Calculated properties

Task: estimate the HSE06 result for the (110) NaCl-type gallium monotelluride surface (d_slab = 10.2 Å).
Answer: work function 4.7 eV

Task: estimate the HSE06 result for the (110) surface of Ti4FePd3 [P4/mmm] (6.0 Å film).
Answer: work function 4.1 eV

Q: What does LDA give for the (101) surface of Mg5Pt3 [I4/mcm] (11.7 Å film)?
A: The work function is 3.5 eV.

Task: estimate the PBEsol result for the (101) face of Ca₅Ag₄Zn intermetallic [P4/mmm, #123] (d_slab = 7.2 Å).
Answer: work function 3.3 eV

Task: estimate the HSE06 result for the (0001) face of ZnIr₂Sn₂ intermetallic [P-3m1, #164] (d_slab = 11.0 Å).
Answer: work function 4.4 eV

Task: estimate the r²SCAN+SOC result for the (110) face of Sc₂HfGa intermetallic [P4/mmm, #123] (d_slab = 4.5 Å).
Answer: work function 3.6 eV

Task: estimate the vdW-DF2 result for the (100) face of Ti₂Pd₃ intermetallic [Cmcm, #63] (d_slab = 14.1 Å).
Answer: work function 5.2 eV

Q: What does HSE06 give for the (110) surface of Sr2IrGe [Amm2] (9.5 Å film)?
A: The work function is 2.9 eV.

Q: What does r2SCAN give for the (11-20) S1 Sc2 Te1 surface [R3m, #160] (d_slab = 5.6 Å)?
A: The work function is 3.5 eV.

Q: What does r2SCAN give for Ta(Hf) in a sheet of HfSn₂Se₆ (hafnium tin selenide) (1-in-4 replacement) (remark: doubtful)?
A: The work function is 5.7 eV.

Q: What does r2SCAN give for the (110) surface of Nb4Pt [C2/m] (13.0 Å film)?
A: The work function is 4.1 eV.

Task: estimate the SOGGA result for the (100) face of CoPtPdNi intermetallic [I-4m2, #119] (d_slab = 7.5 Å).
Answer: work function 5.1 eV

Q: What does PBEsol give for the (101) face of TaCo₄Al₅ intermetallic [P4/mmm, #123] (d_slab = 11.1 Å)?
A: The work function is 4.1 eV.

Task: estimate the HSE06 result for the (100) surface of Ti2Co2Cu [P4/mbm] (10.0 Å film).
Answer: work function 3.9 eV

Q: What does HSE06 give for the (0001) face of Ir₇Rh₂ intermetallic [P-31m, #162] (d_slab = 13.2 Å)?
A: The work function is 5.6 eV.

Task: estimate the optB88-vdW result for the (10-10) face of Y₂Pt₃Cu intermetallic [P6₃/mmc, #194] (d_slab = 4.7 Å).
Answer: work function 3.8 eV

Task: estimate the PBEsol result for the (110) surface of V2Pt3 [I4/mmm] (5.7 Å film).
Answer: work function 5.0 eV

Task: estimate the r2SCAN result for the (110) face of WAgCu intermetallic [I4mm, #107] (d_slab = 13.5 Å).
Answer: work function 4.4 eV

Q: What does HSE06 give for the (110) face of CaY₂Cu intermetallic [P4/mmm, #123] (d_slab = 7.4 Å)?
A: The work function is 3.0 eV.

Task: estimate the vdW-DF-C09 result for the (100) surface of BaMgIn3 [I-4m2] (7.2 Å film).
Answer: work function 3.1 eV

Task: estimate the HSEsol result for the (001) face of Mg₄In₄Sn intermetallic [I4/mmm, #139] (d_slab = 6.6 Å) (remark: doubtful).
Answer: work function 4.0 eV

Task: estimate the r²SCAN+rVV10 result for the (110) face of MgTiAuAg intermetallic [F-43m, #216] (d_slab = 4.6 Å).
Answer: work function 4.2 eV

Q: What does HSE06 give for the (100) face of Zr₂AuAg intermetallic [I4/mmm, #139] (d_slab = 4.2 Å)?
A: The work function is 3.6 eV.

Q: What does r²SCAN+rVV10 give for the (001) surface of Ba2NiO4 [I4/mmm] (12.9 Å film)?
A: The work function is 3.2 eV.

Task: estimate the PBEsol+SOC result for the (100) surface of UWC2 [Pnma] (11.2 Å film).
Answer: work function 3.9 eV

Q: What does r2SCAN give for a (11-20) surface slab of RuAgCu₂ intermetallic (approximately 8 Å thick, with Mg on the outermost Ag sites) (remark: doubtful)?
A: The work function is 3.8 eV.

Q: What does SCAN+rVV10 give for the (10-10) aluminium surface [R-3m, #166] (d_slab = 10.7 Å)?
A: The work function is 4.2 eV.
Experiment gives Al (phase not stated) a work function of 4.28 eV (polycrystal or average over low-index faces).

Q: What does r²SCAN+rVV10 give for Bi(Se) in a sheet of Sb1 Sc1 Se1 Te2 (1-in-4 replacement) (remark: doubtful)?
A: The work function is 5.2 eV.

Q: What does HSE03 give for the (100) surface of B19 MoRh [Pmma] (8.8 Å film)?
A: The work function is 4.6 eV.

Q: What does HSE06 give for the (110) face of WMo₂Cr intermetallic [P4mm, #99] (d_slab = 6.5 Å)?
A: The work function is 4.8 eV.

Q: What does optB88-vdW give for the (100) face of CoPdP (cobalt palladium phosphide) [P4/nmm, #129] (d_slab = 7.1 Å)?
A: The work function is 4.8 eV.

Task: estimate the HISS result for a (11-20) surface slab of TaWC₂ (tantalum tungsten carbide) (with a thickness of about 7 Å).
Answer: work function 4.5 eV